Computed values

| compound | symmetry | case | theory | remark | result |
|---|---|---|---|---|---|
| ZrO₂:In (6.25 cat%) in the monoclinic P21/c phase with compensating V_O on 1.56% of sites | - | stress-free, one quasi-random Zr30In2O63 cell | DFT-HSE06 | - | average low-frequency dielectric constant at constant strain 19.0; lowest principal static dielectric constant at constant strain 16.0; intermediate principal static dielectric constant at constant strain 19.8; maximum principal value of the clamped static dielectric tensor (constant strain) 21.2 |
| Y₂Si₂O₇ (amorphous) | - | reaction Y-O + H2O → Y-OH + H-O of one molecule with one Y-O bond, at one 2.32 Å bond picked for a low transition state, with the attacked Y bonded to 8 O, and the leaving O to 1 Si and 2 Y at angles of 100° and 163° to the bond, at the transition state | r2SCAN+rVV10 | a learned potential made the glass; other bonds change too; the attacked bond doesn't fully break | imaginary vibrational frequency with the remaining glass atoms frozen 345 cm-1; Y–O distance (attacked atom to leaving atom) 2.50 angstrom; distance from the molecule-derived O to the attacked Y site 2.36 angstrom; O(molecule)–H(transferred) distance 1.22 angstrom; distance d(O–H) between the leaving and transferred atoms 1.21 angstrom |
| Ni(tmeda)Cl2 adsorbed on Al/Ni-terminated NiAl(110) | - | tmeda: tetramethylethylenediamine | detailed balance with unit sticking on optB88-vdW//rev-vdW-DF2 | the same calculation in rev-vdW-DF2 missed its lab check on binding energies | log10 k_des (s⁻¹) at 200 °C -1.5; log10 k_des (s⁻¹) at 300 °C 1.6; log10 k_des (s⁻¹) at 400 °C 3.8 |
| 3C-SiC (F-43m) with Bi on 1.56% of the Si sites (7.6×10²⁰ cm⁻³) | - | periodic array of neutral dopants, at the undoped r2SCAN lattice, no spin-orbit coupling | LAK on r2SCAN geometries | not checked against measurements | free-electron density normalized to the dopant density (n/N_dop) 1 |
| amorphous In-Zn oxide (In:Zn = 1:3) | - | O atom (bonded to 1 In and 3 Zn; 3.75 Å from the defect) at interstitial H (charge -1; as a hydroxyl; nearest metals Zn at 2.4 Å, In at 2.5 Å, Zn at 2.6 Å, In at 2.6 Å and Zn at 2.8 Å) | DFT-r2SCAN | such values missed their lab check; a learned potential made the glass; metals trap two of the electrons, and in HSE06 such forms are almost never as stable as charge +1; includes a lasting rearrangement of the glass | C_Q (e²qQ/h) of ¹⁷O 3.63 MHz; EFG asymmetry parameter η 0.62 |
| α-cristobalite SiO2(101) with 4.9 single silanols per nm² | - | O atom (in C6H18N3O3Sn; bonded to O and C; accepting an H bond from O) of the adsorbed product of the step O-Sn(NMe2)3* + O3 → O-Sn(NMe2)2(NMeCH2-OOOH)* (earlier: Sn(NMe2)4 binds at O-H and loses NMe2 as HNMe2), coverage 0.61 per nm² | r2SCAN ΔSCF on r2SCAN+rVV10 geometries | not checked against measurements; the product may have lower forms; less sure, as electrons probably drifted into a level that the hole pulls down | O 1s core-level shift with respect to O bound to another O in gaseous O₃ -2.47 eV; final-state contribution ΔE_final to the O 1s BE shift from O bonded to a neighboring O in gaseous O₃ -1.94 eV |
| bare Mo(110) | - | surface Mo atom (bonded to 10 Mo, and to S of the adsorbate; 0.1 Å above the adsorbate-free surface's top heavy atom; one of 2 alike) beside intact adsorbed EtSH, coverage 0.89 per nm² | r2SCAN+rVV10 | at best metastable, as a reacted form is lower | min. Mo-Mo bond distance 2.68 angstrom; longest Mo–Mo bond length 3.16 angstrom; Mo(surface)-S(adsorbate) bond distance 2.43 angstrom |
| rutile SnO₂ | - | substitutional N on the O site, charge -1, atom: Sn with 1 N at 2.01 Å and 5 O at 2.09 to 2.10 Å, 2.0 Å from the defect | HSE06 ΔSCF on r2SCAN geometries | such values missed their lab check, which had only other elements | Sn 3d core-electron binding energy shift (ΔCEBE) relative to the pristine lattice -0.90 eV |
| the gas-phase ion-pair formation e⁻ + AlMe2(CH2tBu) → AlMe2⁻ + CH2tBu⁺ (rearranged) + e⁻ | - | - | ωB97M-V//ωB97X-D3(BJ) | not checked against measurements | minimum energy thermochemically required for the reaction at 0 K 8.93 eV |
| gaseous Ir(Me-amd)(C2H4)⁺ | - | cation of: (N,N'-dimethylacetamidinato)(ethylene)iridium | ωB97M-V//ωB97X-D3(BJ) | - | spin multiplicity of the lowest electronic state 2 |
| 4H-SiC | P63mc | Cl on C's site, on the hexagonal site of C, net spin 0 μB at charge +1 and 1 μB at charge 0 | DD-r2SCAN | the spin is unsure; a lower electronic state was found; from an extrapolated curve; such barriers missed their lab check, and real ones can be far lower | classical activation energy for electron capture at charge +1, from the CC diagram 0.04 eV |
| amorphous multicomponent oxide with In, Ga and Zn cations in a mole ratio of 2:1:1 | - | O atom (bonded to 1 In and 2 Ga; 2.77 Å from the defect) at interstitial H (charge +1; as a hydroxyl; nearest metals Ga at 2.3 Å, In at 2.4 Å, Ga at 2.5 Å, Ga at 2.8 Å and In at 3.0 Å) | DFT-r2SCAN | not checked against measurements; a learned potential made the glass; without the cell's charged background, about 0.2 eV higher per unit of positive charge; with the core hole its sign may differ | initial-state ΔBE(O 1s) vs. the O mean in the defect-free film 0.25 eV; initial-state oxygen 1s core-electron binding energy minus that of the same atom without the defect 0.15 eV |